{"formula": "BaO6SnSrTi", "sg": "F-43m", "xc": "LDA", "remark": "doubtful: it includes the strain energy of another functional's geometry", "ΔE_mix vs. Fm-3m Ba2TiSnO6 and Fm-3m Sr2TiSnO6 [meV/atom]": 5.532}